Compound, Symmetry, Functional, Result
La2AgSi3, Imm2, r2SCAN, Si–Si nearest-neighbor distance 2.36 Å; closest Ag–Si contact distance 2.49 Å; closest La–Si contact distance 3.19 Å
C12H8MnN4S2, C2/c, r2SCAN+rVV10, E_form -0.03 eV atom⁻¹
Al3Nb2Zr4C3, C2/c, r2SCAN, ⟨V_Bader⟩(Zr) 14.2 Å³; ⟨V_Bader⟩(Nb) 15.2 Å³; ⟨V_Bader⟩(Al) 22.8 Å³; ⟨V_Bader⟩(C) 13.2 Å³
Np2LiK3S6, C2/m, r2SCAN+rVV10, centre of gravity of the occupied S 3p states with respect to the top of the valence band -1.86 eV
Mg3ScLa4, P4/mmm, r2SCAN, closest La–Mg contact distance 3.42 Å; closest La–Sc contact distance 3.47 Å
Pt7Sb, Fm-3m, r2SCAN, interband imaginary permittivity ε″ at 0.5 eV 140; interband imaginary permittivity ε″ at 0.75 eV 118; interband imaginary permittivity ε″ at 1 eV 66; interband imaginary permittivity ε″ at 1.25 eV 40; interband imaginary permittivity ε″ at 1.5 eV 30; interband imaginary permittivity ε″ at 2 eV 24
Sn5Mg3, P4/mmm, r2SCAN, width of the hyperbolic frequency range 0.00 eV; average interband dielectric loss factor ε″ over the 800–2500 nm band 63
SnFeMnTa, F-43m, r2SCAN, "relative change in magnetic moment per unit volumetric strain, (dM/M)/(dV/V) 1.61; bulk modulus 144 GPa"